Calculated properties

DFT-r2SCAN run on TaMgN2 [I41/amd, No. 141] finished: square root of the c-axis mean-square displacement (MSD) of Mg at 298 K = 0.068 angstrom, Mg RMS displacement ⊥ c at 298 K = 0.058 angstrom, square root of the c-axis mean-square displacement (MSD) of Ta at 298 K = 0.056 angstrom, Ta RMS displacement ⊥ c at 298 K = 0.054 angstrom, square root of the c-axis mean-square displacement (MSD) of N at 298 K = 0.062 angstrom, N RMS displacement ⊥ c at 298 K = 0.057 angstrom
r²SCAN+U run on TaMnLaSrO6 [Pc, No. 7] finished: rms displacement of O along the a axis at 298 K = 0.088 angstrom, rms displacement of O along the b axis at 298 K = 0.090 angstrom, square root of the c-axis mean-square displacement (MSD) of O at 298 K = 0.089 angstrom
DFT-r2SCAN run on LaPdAs [P63/mmc] finished: square root of the c-axis mean-square displacement (MSD) of La at 298 K = 0.083 angstrom, La RMS displacement ⊥ c at 298 K = 0.089 angstrom, square root of the c-axis mean-square displacement (MSD) of Pd at 298 K = 0.117 angstrom, Pd RMS displacement ⊥ c at 298 K = 0.091 angstrom, square root of the c-axis mean-square displacement (MSD) of As at 298 K = 0.119 angstrom, As RMS displacement ⊥ c at 298 K = 0.080 angstrom
DFT-r2SCAN run on Tm3NdS6 [P21/m, No. 11] finished: rms displacement of Nd along the a axis at 298 K = 0.081 angstrom, rms displacement of Nd along the b axis at 298 K = 0.074 angstrom, square root of the c-axis mean-square displacement (MSD) of Nd at 298 K = 0.082 angstrom, rms displacement of Tm along the a axis at 298 K = 0.087 angstrom, rms displacement of Tm along the b axis at 298 K = 0.081 angstrom, square root of the c-axis mean-square displacement (MSD) of Tm at 298 K = 0.083 angstrom
DFT-r2SCAN run on PrCr2Si2C [P4/mmm] finished: square root of the c-axis mean-square displacement (MSD) of Pr at 298 K = 0.063 angstrom, Pr RMS displacement ⊥ c at 298 K = 0.063 angstrom, square root of the c-axis mean-square displacement (MSD) of Cr at 298 K = 0.064 angstrom, Cr RMS displacement ⊥ c at 298 K = 0.060 angstrom, square root of the c-axis mean-square displacement (MSD) of Si at 298 K = 0.069 angstrom, Si RMS displacement ⊥ c at 298 K = 0.067 angstrom
r²SCAN+rVV10 run on magnesium indium selenide [R-3m, No. 166] finished: square root of the c-axis mean-square displacement (MSD) of Mg at 298 K = 0.142 angstrom, Mg RMS displacement ⊥ c at 298 K = 0.130 angstrom, square root of the c-axis mean-square displacement (MSD) of In at 298 K = 0.121 angstrom, In RMS displacement ⊥ c at 298 K = 0.116 angstrom, square root of the c-axis mean-square displacement (MSD) of Se at 298 K = 0.116 angstrom, Se RMS displacement ⊥ c at 298 K = 0.116 angstrom
DFT-r2SCAN run on Ti2PbO6 [C2/m, No. 12] finished: rms displacement of O along the a axis at 298 K = 0.082 angstrom, rms displacement of O along the b axis at 298 K = 0.085 angstrom, square root of the c-axis mean-square displacement (MSD) of O at 298 K = 0.084 angstrom
r²SCAN+U run on NiMg2O3 [Immm, No. 71] finished: rms displacement of O along the a axis at 298 K = 0.063 angstrom, rms displacement of O along the b axis at 298 K = 0.063 angstrom, square root of the c-axis mean-square displacement (MSD) of O at 298 K = 0.064 angstrom
DFT-r2SCAN run on ZrLa2O5 [Pnma, No. 62] finished: rms displacement of La along the a axis at 298 K = 0.104 angstrom, rms displacement of La along the b axis at 298 K = 0.071 angstrom, square root of the c-axis mean-square displacement (MSD) of La at 298 K = 0.087 angstrom, rms displacement of Zr along the a axis at 298 K = 0.070 angstrom, rms displacement of Zr along the b axis at 298 K = 0.055 angstrom, square root of the c-axis mean-square displacement (MSD) of Zr at 298 K = 0.067 angstrom
r²SCAN+U run on VNaSi2O6 [C2/c, No. 15] finished: rms displacement of Si along the a axis at 298 K = 0.059 angstrom, rms displacement of Si along the b axis at 298 K = 0.063 angstrom, square root of the c-axis mean-square displacement (MSD) of Si at 298 K = 0.059 angstrom, rms displacement of O along the a axis at 298 K = 0.076 angstrom, rms displacement of O along the b axis at 298 K = 0.081 angstrom, square root of the c-axis mean-square displacement (MSD) of O at 298 K = 0.078 angstrom
r²SCAN+U run on Mn4La2Ba2O11 [Cmmm, No. 65] finished: rms displacement of Mn along the a axis at 298 K = 0.064 angstrom, rms displacement of Mn along the b axis at 298 K = 0.059 angstrom, square root of the c-axis mean-square displacement (MSD) of Mn at 298 K = 0.056 angstrom, rms displacement of O along the a axis at 298 K = 0.087 angstrom, rms displacement of O along the b axis at 298 K = 0.090 angstrom, square root of the c-axis mean-square displacement (MSD) of O at 298 K = 0.081 angstrom
DFT-r2SCAN run on TiCu2Rb2S4 [P42/mcm, No. 132] finished: square root of the c-axis mean-square displacement (MSD) of S at 298 K = 0.113 angstrom, S RMS displacement ⊥ c at 298 K = 0.101 angstrom
DFT-r2SCAN run on rubidium metatitanate [Cmce, No. 64] finished: rms displacement of Rb along the a axis at 298 K = 0.139 angstrom, rms displacement of Rb along the b axis at 298 K = 0.135 angstrom, square root of the c-axis mean-square displacement (MSD) of Rb at 298 K = 0.133 angstrom, rms displacement of Ti along the a axis at 298 K = 0.088 angstrom, rms displacement of Ti along the b axis at 298 K = 0.106 angstrom, square root of the c-axis mean-square displacement (MSD) of Ti at 298 K = 0.094 angstrom
r²SCAN+rVV10 run on AgNa2Sb [Cmcm, No. 63] finished: rms displacement of Sb along the a axis at 298 K = 0.124 angstrom, rms displacement of Sb along the b axis at 298 K = 0.107 angstrom, square root of the c-axis mean-square displacement (MSD) of Sb at 298 K = 0.115 angstrom
DFT-r2SCAN run on ScGdS3 [Pnma, No. 62] finished: rms displacement of Gd along the a axis at 298 K = 0.080 angstrom, rms displacement of Gd along the b axis at 298 K = 0.117 angstrom, square root of the c-axis mean-square displacement (MSD) of Gd at 298 K = 0.099 angstrom, rms displacement of Sc along the a axis at 298 K = 0.082 angstrom, rms displacement of Sc along the b axis at 298 K = 0.086 angstrom, square root of the c-axis mean-square displacement (MSD) of Sc at 298 K = 0.090 angstrom
DFT-r2SCAN run on InY2SbO7 [Imma, No. 74] finished: rms displacement of Y along the a axis at 298 K = 0.084 angstrom, rms displacement of Y along the b axis at 298 K = 0.070 angstrom, square root of the c-axis mean-square displacement (MSD) of Y at 298 K = 0.084 angstrom, rms displacement of In along the a axis at 298 K = 0.062 angstrom, rms displacement of In along the b axis at 298 K = 0.058 angstrom, square root of the c-axis mean-square displacement (MSD) of In at 298 K = 0.060 angstrom
DFT-r2SCAN run on Na2SiO3 [Cmc21] finished: rms displacement of Na along the a axis at 298 K = 0.107 angstrom, rms displacement of Na along the b axis at 298 K = 0.111 angstrom, square root of the c-axis mean-square displacement (MSD) of Na at 298 K = 0.106 angstrom, rms displacement of Si along the a axis at 298 K = 0.079 angstrom, rms displacement of Si along the b axis at 298 K = 0.074 angstrom, square root of the c-axis mean-square displacement (MSD) of Si at 298 K = 0.068 angstrom
DFT-r2SCAN run on TiZrCa2Ge2O10 [P-1, No. 2] finished: rms displacement of Ti along the a axis at 298 K = 0.069 angstrom, rms displacement of Ti along the b axis at 298 K = 0.069 angstrom, square root of the c-axis mean-square displacement (MSD) of Ti at 298 K = 0.065 angstrom, rms displacement of Ge along the a axis at 298 K = 0.064 angstrom, rms displacement of Ge along the b axis at 298 K = 0.060 angstrom, square root of the c-axis mean-square displacement (MSD) of Ge at 298 K = 0.072 angstrom
r²SCAN+U run on nickel sulfate [Cmcm, No. 63] finished: rms displacement of O along the a axis at 298 K = 0.082 angstrom, rms displacement of O along the b axis at 298 K = 0.083 angstrom, square root of the c-axis mean-square displacement (MSD) of O at 298 K = 0.083 angstrom
r²SCAN+U+rVV10 run on V2O5H2 [C2/m, No. 12] finished: rms displacement of H along the a axis at 298 K = 0.175 angstrom, rms displacement of H along the b axis at 298 K = 0.145 angstrom, square root of the c-axis mean-square displacement (MSD) of H at 298 K = 0.115 angstrom
DFT-r2SCAN run on BaZn(SO4)2 [P-3] finished: square root of the c-axis mean-square displacement (MSD) of Ba at 298 K = 0.093 angstrom, Ba RMS displacement ⊥ c at 298 K = 0.096 angstrom, square root of the c-axis mean-square displacement (MSD) of Zn at 298 K = 0.085 angstrom, Zn RMS displacement ⊥ c at 298 K = 0.094 angstrom, square root of the c-axis mean-square displacement (MSD) of S at 298 K = 0.089 angstrom, S RMS displacement ⊥ c at 298 K = 0.077 angstrom
DFT-r2SCAN run on cesium hydrogen sulfate [P21/c, No. 14] finished: rms displacement of Cs along the a axis at 298 K = 0.152 angstrom, rms displacement of Cs along the b axis at 298 K = 0.169 angstrom, square root of the c-axis mean-square displacement (MSD) of Cs at 298 K = 0.167 angstrom, rms displacement of H along the a axis at 298 K = 0.190 angstrom, rms displacement of H along the b axis at 298 K = 0.210 angstrom, square root of the c-axis mean-square displacement (MSD) of H at 298 K = 0.192 angstrom
DFT-r2SCAN run on ZnCs2H4 [Pnma, No. 62] finished: rms displacement of H along the a axis at 298 K = 0.221 angstrom, rms displacement of H along the b axis at 298 K = 0.220 angstrom, square root of the c-axis mean-square displacement (MSD) of H at 298 K = 0.224 angstrom
DFT-r2SCAN run on ScSrSi4N7 [P63mc, No. 186] finished: square root of the c-axis mean-square displacement (MSD) of Sr at 298 K = 0.080 angstrom, Sr RMS displacement ⊥ c at 298 K = 0.082 angstrom, square root of the c-axis mean-square displacement (MSD) of Sc at 298 K = 0.057 angstrom, Sc RMS displacement ⊥ c at 298 K = 0.059 angstrom, square root of the c-axis mean-square displacement (MSD) of Si at 298 K = 0.052 angstrom, Si RMS displacement ⊥ c at 298 K = 0.053 angstrom
DFT-r2SCAN run on CuSrP2O7 [P21/c, No. 14] finished: rms displacement of P along the a axis at 298 K = 0.077 angstrom, rms displacement of P along the b axis at 298 K = 0.070 angstrom, square root of the c-axis mean-square displacement (MSD) of P at 298 K = 0.069 angstrom, rms displacement of O along the a axis at 298 K = 0.100 angstrom, rms displacement of O along the b axis at 298 K = 0.091 angstrom, square root of the c-axis mean-square displacement (MSD) of O at 298 K = 0.092 angstrom
DFT-r2SCAN run on BaCaSi [Pnma] finished: rms displacement of Ba along the a axis at 298 K = 0.124 angstrom, rms displacement of Ba along the b axis at 298 K = 0.129 angstrom, square root of the c-axis mean-square displacement (MSD) of Ba at 298 K = 0.128 angstrom, rms displacement of Ca along the a axis at 298 K = 0.114 angstrom, rms displacement of Ca along the b axis at 298 K = 0.111 angstrom, square root of the c-axis mean-square displacement (MSD) of Ca at 298 K = 0.117 angstrom
DFT-r2SCAN run on In5IrLa [P4/mmm, No. 123] finished: square root of the c-axis mean-square displacement (MSD) of La at 298 K = 0.078 angstrom, La RMS displacement ⊥ c at 298 K = 0.073 angstrom, square root of the c-axis mean-square displacement (MSD) of Ir at 298 K = 0.086 angstrom, Ir RMS displacement ⊥ c at 298 K = 0.074 angstrom, square root of the c-axis mean-square displacement (MSD) of In at 298 K = 0.094 angstrom, In RMS displacement ⊥ c at 298 K = 0.102 angstrom
DFT-r2SCAN run on La2ScGaO6 [P21/c] finished: rms displacement of Ga along the a axis at 298 K = 0.059 angstrom, rms displacement of Ga along the b axis at 298 K = 0.060 angstrom, square root of the c-axis mean-square displacement (MSD) of Ga at 298 K = 0.059 angstrom, rms displacement of O along the a axis at 298 K = 0.080 angstrom, rms displacement of O along the b axis at 298 K = 0.084 angstrom, square root of the c-axis mean-square displacement (MSD) of O at 298 K = 0.081 angstrom
DFT-r2SCAN run on KLaSi(CN2)4 [P21212] finished: rms displacement of Si along the a axis at 298 K = 0.109 angstrom, rms displacement of Si along the b axis at 298 K = 0.085 angstrom, square root of the c-axis mean-square displacement (MSD) of Si at 298 K = 0.086 angstrom, rms displacement of C along the a axis at 298 K = 0.125 angstrom, rms displacement of C along the b axis at 298 K = 0.110 angstrom, square root of the c-axis mean-square displacement (MSD) of C at 298 K = 0.114 angstrom
DFT-r2SCAN run on yttrium molybdate [Pba2, No. 32] finished: rms displacement of Y along the a axis at 298 K = 0.083 angstrom, rms displacement of Y along the b axis at 298 K = 0.082 angstrom, square root of the c-axis mean-square displacement (MSD) of Y at 298 K = 0.083 angstrom, rms displacement of Mo along the a axis at 298 K = 0.084 angstrom, rms displacement of Mo along the b axis at 298 K = 0.083 angstrom, square root of the c-axis mean-square displacement (MSD) of Mo at 298 K = 0.081 angstrom
DFT-r2SCAN run on BiAlPt2Zr2 [I-42d, No. 122] finished: square root of the c-axis mean-square displacement (MSD) of Bi at 298 K = 0.069 angstrom, Bi RMS displacement ⊥ c at 298 K = 0.067 angstrom
r²SCAN+U run on Fe5Sr4BaO15 [P4/mmm, No. 123] finished: square root of the c-axis mean-square displacement (MSD) of Ba at 298 K = 0.066 angstrom, Ba RMS displacement ⊥ c at 298 K = 0.063 angstrom, square root of the c-axis mean-square displacement (MSD) of Sr at 298 K = 0.075 angstrom, Sr RMS displacement ⊥ c at 298 K = 0.077 angstrom, square root of the c-axis mean-square displacement (MSD) of Fe at 298 K = 0.057 angstrom, Fe RMS displacement ⊥ c at 298 K = 0.057 angstrom